DFT results

[r2SCAN meta-GGA] Hf4InAlC2 [P-3m1]: mean interband ε″ (800–2500 nm) = 20
[r2SCAN meta-GGA] CaCu2BS4 [I-42m]: mean interband ε″ (800–2500 nm) = 7.7
[r2SCAN meta-GGA] HoMn2Si2 [I4/mmm]: mean interband ε″ (800–2500 nm) = 27
[r2SCAN meta-GGA] ZrNbCu [P4/nmm]: mean interband ε″ (800–2500 nm) = 34
[r2SCAN meta-GGA] ZrFeAl5 [P4/mmm]: mean interband ε″ (800–2500 nm) = 25
[r2SCAN meta-GGA] Nb6O13 [C2/m]: mean interband ε″ (800–2500 nm) = 7.8
[r2SCAN meta-GGA] V2CrZn [P4/mmm]: mean interband ε″ (800–2500 nm) = 45
[r2SCAN meta-GGA] YTa2N4 [Cmcm]: mean interband ε″ (800–2500 nm) = 3.3
[r2SCAN meta-GGA] Li7Sn2 [Cmmm]: mean interband ε″ (800–2500 nm) = 13
[r2SCAN meta-GGA] SrIr2Zn2 [I4/mmm]: mean interband ε″ (800–2500 nm) = 22
[r2SCAN meta-GGA] Pd3Se [Cmcm]: mean interband ε″ (800–2500 nm) = 41
[r2SCAN meta-GGA] TbRu2CP [Cmcm]: mean interband ε″ (800–2500 nm) = 29
[r2SCAN meta-GGA] GdAu2Si2 [I4/mmm]: mean interband ε″ (800–2500 nm) = 25
[r2SCAN meta-GGA] Pd6Ga2Al [P42/mnm]: mean interband ε″ (800–2500 nm) = 40
[r2SCAN meta-GGA] Nb2CrFe [P4/mmm]: mean interband ε″ (800–2500 nm) = 40
[r2SCAN meta-GGA] LiNb2B6 [P6/mmm]: mean interband ε″ (800–2500 nm) = 24
[r2SCAN meta-GGA] SmCuAl [P-62m]: mean interband ε″ (800–2500 nm) = 35
[r2SCAN meta-GGA] Pt15AlSn4 [P4/mmm]: mean interband ε″ (800–2500 nm) = 22
[r2SCAN meta-GGA] MgPt3Cu2 [Cmmm]: mean interband ε″ (800–2500 nm) = 34
[r2SCAN meta-GGA] BaZnGa3 [I-4m2]: mean interband ε″ (800–2500 nm) = 24
[r2SCAN meta-GGA] Y2Pt9Al [Cmmm]: mean interband ε″ (800–2500 nm) = 48
[r2SCAN meta-GGA] Nb6PdAu [Cmmm]: mean interband ε″ (800–2500 nm) = 63
[r2SCAN+rVV10] Sb2Br9 [P-3m1]: mean interband ε″ (800–2500 nm) = 2.5
[r2SCAN meta-GGA] ScHfSnC [P63mc]: mean interband ε″ (800–2500 nm) = 31
[r2SCAN meta-GGA] TiPd4Pt3 [Immm]: mean interband ε″ (800–2500 nm) = 65
[r2SCAN meta-GGA] SrNi4Ge4 [I4/m]: mean interband ε″ (800–2500 nm) = 17
[r2SCAN meta-GGA] Eu2O2S [P-3m1]: mean interband ε″ (800–2500 nm) = 5.2
[r2SCAN meta-GGA] FePt2Cu [Pmmm]: mean interband ε″ (800–2500 nm) = 23
[r2SCAN meta-GGA] Y5Ga2B8 [P4/mbm]: mean interband ε″ (800–2500 nm) = 28
[r2SCAN meta-GGA] Ti5N2 [C2/c]: mean interband ε″ (800–2500 nm) = 40
[r2SCAN meta-GGA] Pt9CuSb2 [P4/mmm]: mean interband ε″ (800–2500 nm) = 41
[r2SCAN meta-GGA] Cu3Ag [R-3m]: mean interband ε″ (800–2500 nm) = 3.0